First-principles data

When a Ge_Cd center in cadmium telluride (optimal growth conditions for doping, Ge at 0 eV and Cd at -0.9 eV on a chemical-potential scale where the pure elements are 0) is calculated with r2SCAN+rVV10 with HSE06 band edges (remark: not checked against measurements), the formation energy with Fermi level at valence band top (charge +2) is -0.18 eV, the formation energy with Fermi level at valence band top (charge +1) is 0.20 eV, the formation energy with Fermi level at valence band top (charge 0) is 0.96 eV and the formation energy with Fermi level in mid gap is 0.96 eV.
We ran r²SCAN on InGaZnO4 (R3m) (cation-ordered R3m structure) and found that its Bader charge of O (on the site beside 3 Ga) is -1.33 e, its Bader charge of Ga (on the site beside 5 O) is 1.95 e, its Bader charge of O (on the site beside 1 Ga and 3 In) is -1.30 e, its Bader charge of In (on the site beside 6 O) is 1.95 e, its Bader charge of O (on the site beside 1 Zn and 3 In) is -1.29 e and its Bader charge of Zn (on the site beside 4 O) is 1.30 e.